Within r2SCAN meta-GGA, Li2GeS3 (space group Cmc21) is found to have a high-frequency dielectric constant ε<sub>∞</sub> (r2SCAN) of 4.37. smithsonite (ZnCO3) (space group R-3c) was studied in r2SCAN meta-GGA, where its high-frequency dielectric constant ε<sub>∞</sub> (r2SCAN) equals 3.25. Within r2SCAN meta-GGA, β-BaB<sub>4</sub>O<sub>7</sub> is found to have a high-frequency dielectric constant ε<sub>∞</sub> (r2SCAN) of 3.15. Within r2SCAN meta-GGA, LaIn3S6 (space group P21/m) is found to have a high-frequency dielectric constant ε<sub>∞</sub> (r2SCAN) of 7.57.